First-principles data

crystal; symmetry; case; method; remark; result
W(110) with 3.5 F per nm² on its terrace; -; etch step *WOF + *F → WOF2(g) (the W is an adatom, and takes F from the terrace), 1.13 nm² cell; rev-vdW-DF2//r²SCAN+rVV10; not checked against measurements; "activation barrier 0.65 eV; reverse barrier (from the adsorbed products) 0.14 eV"
Zn(C2H3N)(H2O)5²⁺ (aq); -; "octahedral, singlet, ligand bound by 1 N; ligand, in any protonation state: acetonitrile"; ωB97M-V/SMD//B3LYP-D4 with no outer waters; -; "Wiberg bond order from Zn to the ligand's N 0.15; lowest Wiberg bond order from Zn to water 0.10; highest Wiberg bond order from Zn to water 0.11"
surface of polar Pca21 Hf0.5Zr0.5O2 cut parallel to the (101) plane; -; polar axis c, with water at a chemical potential of -1.5 eV from a free molecule's energy at 0 K, lowest termination found, mean of both sides, with H⁺ taken off on the polarization's positive face and H⁺ added on its negative one; r²SCAN+rVV10; this method missed its lab check; surface energy 1.66 J/m²
otherwise H-covered Si(001)-2×1, with one P atom in the nearest like top site that isn't bonded to the site; -; reaction SiHCl3(g) → SiHCl2* + Cl* (dissociative adsorption) at the two atoms of one dimer (bare Si and bare Si), no H on P, 2.36 nm² cell; rev-vdW-DF2//r²SCAN+rVV10; not checked against measurements; "adsorption energy before reaction (negative if bound) -0.39 eV; reaction energy (from the separated reactants to the product) -2.28 eV"
α-cristobalite SiO2(101) terminated by 4.9 non-geminal single silanol groups per nm²; -; "reaction O-Hf(C5H5)(NMe2)2* + O3 → O-Hf(C5H5)(NMe2)(NMeCH2-OOOH)* (oxidant's insertion; following O-H* + HfCp(NMe2)3 → O-Hf(C5H5)(NMe2)2* + HNMe2; the grafted Hf is bonded to one O of the surface), surface supercell of 1.63 nm²"; HSE06-D3(BJ)//r²SCAN+rVV10; not checked against measurements; reaction energy (from the separated reactants to the product) -2.71 eV
freestanding GaN thin film with (10-10) orientation and 6 cation layers derived from the wurtzite structure (P63mc); -; double-sided adsorption, 1 NH3 per side per (2×1) cell of 33 Å²; r²SCAN+rVV10; not checked against measurements; "change from the bulk in the spacing between cation layers 1 and 2 (counted from the surface, mean of both faces) -1.3 %; change from the bulk in the spacing between cation layers 2 and 3 (counted from the surface, mean of both faces) -0.3 %; change from the bulk in the spacing between cation layers 3 and 4 (counted from the surface, mean of both faces) -0.2 %"
the reaction Cu(acac)2* → Cu(CH3C(O)CHC(CH2)O)(acac)* + H* on Al-terminated θ-CuAl2(001) precovered with 2.7 CH3CH(CH2)CH3 per nm²; -; 1.83 nm² cell, acac: acetylacetonate; RPBE//rev-vdW-DF2; "the surface itself rearranges; the search may have missed a lower arrangement of the layer; the clean surface was searched harder than the layer"; energy of the transition state less that on the clean surface, both relative to the gas 2.56 eV
bixbyite In2O3; Ia-3; Y on In's site, charge +1, spin 1/2, on the In site with 6 O at a mean 2.19 Å, about C2 symmetry; DD-PBE0 on HSE06 geometries; -; "net spin on all the In atoms -0.04 electrons; net spin on all the O atoms 1.04 electrons; net spin on all the Y atoms 0.00 electrons"
gas-phase reaction between AlH(CH3)2 and atomic Cl yielding AlH(CH2)(CH3) and HCl by abstraction; -; -; transition-state theory with Eckart tunneling on ωB97M-V//ωB97X-D3(BJ); "in ωB97M-V at 300 °C it's limited by collisions, so only an upper bound; overstated, as the saddle lies below the reactants; the pair may be trapped as a complex"; "log10 of the reaction probability per collision (100 °C, high-pressure limit) 0.0; log10 of the reaction probability per collision (200 °C, high-pressure limit) 0.0; log10 of the reaction probability per collision (300 °C, high-pressure limit) -0.1; log10 of the reaction probability per collision (400 °C, high-pressure limit) -0.2"
bare Ru(0001); -; "tetraisopropoxohafnium adsorbed on a full inhibitor layer of (dimethylamino)trimethylsilane (bound by SiMe3(NMe2) → SiC5H14N* + ½ H2; 1.9 per nm²), 1.57 nm² cell, gas at 10 Pa"; transition-state theory on r²SCAN+rVV10; "not checked against measurements; with estimated vibrations"; log10 of the equilibrium fractional coverage by the intact molecule, ignoring reactions (250 °C) -12.8
clean Cu(111) surface; -; reaction HfCpCl3 → HfCl3* + C5H5* (HfCpCl3 = trichloro(cyclopentadienyl)hafnium), supercell area of 0.88 nm²; RPBE//r²SCAN+rVV10; not checked against measurements; reaction energy (from the separated reactants to the adsorbed products) 1.43 eV
bare Co(0001) surface; -; ordered monolayer of the phosphonic acid C8H19O3P (R-PO(OH)2 → RPO3* + H2, R = octyl), surface density 3.81 molecules per nm², 1 in each cell; optB88-vdW on rev-vdW-DF2 geometries; "this kind of calculation missed its lab check; such changes were mostly too negative; noisy by about 0.05 eV"; change in work function on coating -0.78 eV
gas-phase dissociative attachment (e + TaF5(NH3) → NH3 + TaF5⁻); -; -; r²SCAN-D4//ωB97X-D3(BJ); not checked against measurements; thermochemical threshold energy at 0 K 0.26 eV
wurtzite ZnO with Cd on 50% of the cation sites; -; stress-free, one quasi-random Zn24Cd24O48 cell; r²SCAN+rVV10; -; "effective coordination number of Zn 4.0; mean bond length of Zn 1.977 Å; effective coordination number of Cd 4.0; mean bond length of Cd 2.182 Å; effective coordination number of O 3.7; mean bond length of O 2.053 Å"
gas-phase abstraction WH2Cp2 + NH2 → WHCp2 + NH3; -; -; ωB97M-V//ωB97X-D3(BJ); "this method missed its lab check on activation energies; strong spin-orbit coupling is left out"; activation enthalpy at 298 K (from separated reactants, doublet path) -6.4 kJ/mol
amorphous phase of Si4O5N2; -; reaction Si-O + H2O → Si-OH + H-O of one molecule with one Si-O bond, at one 1.65 Å bond picked for a low transition state, with the attacked Si bonded to 2 O and 2 N, and the leaving O to 2 Si at an angle of 91° to the bond, before the molecule comes; r²SCAN+rVV10; a learned potential made the glass; "Bader charge of the attacked Si 3.13 e; Bader charge of the leaving O -1.62 e"